DFT results

We ran LAK on r2SCAN geometries on SiGe (F-43m) at a substitutional P doping level of 8.7×10²⁰ cm⁻³ (Si-site dopant fraction x = 3.7%) (ordered alloy supercell, periodic charge-neutral doping, pristine r2SCAN lattice constants, SOC not included) (remark: the same calculation in HSE06 missed its lab check) and found that its theoretical change in Eg on adding as many electrons to the undoped host in jellium is -0.004 eV, its electron optical effective mass (undoped host, same electron concentration, jellium background) is 0.385 m_e and its unscreened plasma frequency of the undoped host with the same number of electrons in a jellium background is 1.76 eV.
When paired Y_Hf and V_O at the 180° DW on (010) in o-Hf₀.₅Zr₀.₅O₂ (Pca2_1) (with the tetragonal pattern reversed and the polar layers in register, which is locally Pbca, cations ordered in planes that alternate along c, charge +1, defect at (0, 0, 0) and (0.25, -0.25, 0.25) of the non-polar parent's cell, 3-fold O site, one defect per 53 Å² of wall) is calculated with PBEsol on r2SCAN+rVV10 geometries (remark: not checked against measurements; uncorrected for its images' field, which can attract the wall), the binding energy between defect and domain wall, Eb > 0 for attraction is 0.033 eV and the absolute energy difference between the two domains is 0.000 eV.
We ran PBEsol + transition-state theory with r2SCAN vibrations on the Cu adatom on Al-terminated θ-CuAl2(110) (surface atoms repositioned to the most stable arrangement identified in the cell of the ideal termination) (remark: the same calculation in r2SCAN missed its lab check on pure metals' adatoms) and found that its log₁₀(D∥ / cm² s⁻¹) of the defect at 300 °C, parallel to [11̄1] is -7.5, its lg(δD) for surface mass transport parallel to [11̄1], δD in cm³/s, T = 100 °C, stoichiometric crystal is -26.0, its lg(δD) for surface mass transport parallel to [11̄1], δD in cm³/s, T = 300 °C, stoichiometric crystal is -20.6 and its lg(δD) for surface mass transport parallel to [11̄1], δD in cm³/s, T = 400 °C, stoichiometric crystal is -19.1.
When the gas-phase reaction Ti(NHtBu)(NMe2)3 → Ti(NH2)(NMe2)3 + Me2C=CH2 is calculated with transition-state theory on ωB97M(2)//PBE0-D3(BJ) (remark: not checked against measurements), the common logarithm of the unimolecular rate coefficient in the high-pressure limit (s⁻¹), 200 °C is -18.7, the common logarithm of the unimolecular rate coefficient in the high-pressure limit (s⁻¹), 300 °C is -13.1 and the common logarithm of the unimolecular rate coefficient in the high-pressure limit (s⁻¹), 400 °C is -9.2.
When an isolated neutral V–Nb atom pair (lowest electronic state found, relative to the separated-atom limit) is calculated with scalar-relativistic ωB97M-V (remark: not checked against measurements), the two-body interaction energy at 0.25 Å separation is 9755.9 eV, the two-body interaction energy at 0.3 Å separation is 6491.4 eV, the two-body interaction energy at 0.35 Å separation is 4348.8 eV, the two-body interaction energy at 0.4 Å separation is 3009.2 eV, the two-body interaction energy at 0.45 Å separation is 2160.1 eV and the two-body interaction energy at 0.5 Å separation is 1586.1 eV.
When the reaction RuCp2 → C10H9Ru* + H* (by C-H scission; RuCp2 = bis(cyclopentadienyl)ruthenium) on TiN(111) + 1 ML O (next-layer N sites) + 1/3 ML H (on O) (cell footprint 0.93 nm², gas pressure set to 10 Pa) is calculated with transition-state theory on r2SCAN+rVV10 (remark: this method missed its lab check on sticking probabilities; a structure isn't fully relaxed; with estimated vibrations), the log10(A / s⁻¹) for the reaction from the adsorbed state at 250 °C is 13.0 and the log10 of the rate constant from the adsorbed state in s⁻¹ at 250 °C is -21.6.
We ran PBEsol ΔSCF on r2SCAN+rVV10 geometries on an N atom (bonded to H and 2 C, and to Ir of the surface) of intact adsorbed HNMe2 on Ir(111) with a quarter monolayer of O adsorbed at fcc hollows in a (2×2) pattern (coverage = 0.98/nm2) (remark: not checked against measurements) and found that its core-level N 1s binding-energy shift (relative to N bonded to H and 2 C in gaseous HNMe2, after adding the adsorbate-free surface's work function) is 0.70 eV.
We ran transition-state theory on r2SCAN+rVV10 on tetrakis(dimethylamido)hafnium adsorbed on a full inhibitor layer of aniline (bound by aniline + OH* → C6H6N* + H2O; 2.7 per nm²), less one molecule per cell, on a-TiO₂ (4.1 OH/nm²) (cell footprint 1.46 nm², gas pressure set to 10 Pa) (remark: not checked against measurements; one patch of a glass that a learned potential made; with estimated vibrations) and found that its log10 of the equilibrium fractional coverage of the molecular (non-dissociated) precursor state at 250 °C, ignoring its reactions is 0.0.
When the surface reaction Mo(NH)I(ads) → Mo(NH)(ads) + I(ads) on the Mo/N-terminated (001) plane of β-Mo₂N is calculated with r2SCAN+rVV10//rev-vdW-DF2 (remark: the same calculation in rev-vdW-DF2 missed its lab check; the program warned about an electronic state), the activation energy from the adsorbed reactant is 0.48 eV.
When a surface Al atom (bonded to 6 Ru and 3 Al, and to N and C of the adsorbate; 0.3 Å below the adsorbate-free surface's top heavy atom) beside intact adsorbed pyridine on pristine RuAl(110) (coverage = 1.00/nm2) is calculated with r2SCAN ΔSCF on r2SCAN+rVV10 geometries (remark: its lab check passed, but had no case like this; its calibration, in a metal, may not carry over), the EB(Al 2p3/2) (EF = 0, calibrated to one experimental line) is 72.17 eV.
When dissociative electron attachment to gas-phase CoO(OH)₂ yielding Co(OH)₂⁻ + O is calculated with PBE0-D3(BJ)//ωB97X-D3(BJ) (remark: not checked against measurements), the thermodynamic threshold (T = 0 K) is 1.03 eV.
When a slab model of the orthorhombic Pca21 Hf₀.₅Zr₀.₅O₂ (011) surface (free-standing, 8 cation layers) (c-axis polarization, alternating hafnium and zirconium planes, HCl uptake of 3 per 37 Å² per side) is calculated with r2SCAN+rVV10 (remark: not checked against measurements; it may have no barrier to the lower form; only metastable), the mean Bader charge of the cations in cation layer 1 from the face the polarization points toward is 2.58 e, the mean Bader charge of the cations in cation layer 2 from the face the polarization points toward is 2.66 e, the mean Bader charge of the cations in cation layer 3 from the face the polarization points toward is 2.67 e, the mean Bader charge of the cations in cation layer 4 from the face the polarization points toward is 2.67 e, the mean Bader charge of the cations in cation layer 5 from the face the polarization points toward is 2.67 e and the mean Bader charge of the cations in cation layer 6 from the face the polarization points toward is 2.67 e.
We ran HSE06 hybrid DFT on C at the S position (C_{S}) in 2H-MoS₂ (P6₃/mmc) and found that its FWHM at 300 K of the luminescence from electron capture by a centre of charge 0 is 0.20 eV.
We ran HSE06 on r2SCAN geometries on an extra K atom in amorphous Zr2Al2O7 (charge +1, mean over cells) (remark: not checked against measurements; a learned potential made the glass; a lower path may be missing) and found that its activation barrier for moving 10 Å from the ground-state site is 3.81 eV.
We ran RPBE//rev-vdW-DF2 on an adlayer of CH3O on Si-terminated Mo5Si3(110) (1.01 nm² cell) (remark: not checked against measurements; the surface itself rearranges; at best metastable in rev-vdW-DF2; may be far too high, as forms that rebuild the surface were set aside) and found that its ΔEf per adsorbate at θ = 13.9 nm⁻² (ref. CH₄(g), H₂O(g), H₂(g)) is 2.32 eV.
When regular Hf-O bond near the a-HfO₂/a-In₃GaZn₂O₈ interface (1.7 Å into the amorphous HfO2 from interface 2, total charge 0, reaction: Hf-O + H2 → Hf-H + H-O) is calculated with RPBE + transition-state theory with a kT/h prefactor (remark: one path at one site in one model; not checked against measurements), the log10(kf/s⁻¹) with zero-point energy correction at 125 °C is 0.2, the log10(kf/s⁻¹) with zero-point energy correction at 400 °C is 5.6, the log10 kr (s⁻¹, ZPE-corrected, T = 125 °C) is 8.6 and the log10 kr (s⁻¹, ZPE-corrected, T = 400 °C) is 10.6.